According to r2SCAN+U+rVV10, orthorhombic MoF5 (Pbcm) has an incompressibility of 16 GPa.
At the r2SCAN+rVV10 level, tetragonal Sr8AuP5 (I-4) shows an incompressibility of 42 GPa.
According to DFT (r2SCAN), U4FeGa12 (Im-3m) has an incompressibility of 95 GPa.
According to DFT (r2SCAN), orthorhombic Al4Sb2O9 (Pbam) has an incompressibility of 125 GPa.
According to DFT (r2SCAN), monoclinic Mg2MnTiN4 (P2/m) has an incompressibility of 216 GPa.
According to r2SCAN+U, triclinic V4O5F7 (P1) has an incompressibility of 32 GPa.
At the DFT (r2SCAN) level, trigonal Ag3In2 (P-3m1) shows an incompressibility of 75 GPa.
According to DFT (r2SCAN), monoclinic Ni5Cu6 (C2/m) has an incompressibility of 186 GPa.
At the DFT (r2SCAN) level, tetragonal Sc2NbZn (P4/mmm) shows an incompressibility of 91 GPa.
At the DFT (r2SCAN) level, monoclinic Ti5O (C2/c) shows an incompressibility of 145 GPa.
According to r2SCAN+rVV10, rock-salt PrAs has an incompressibility of 76 GPa.
According to r2SCAN+rVV10, monoclinic PdSeO3 (P2_1/m) has an incompressibility of 30 GPa.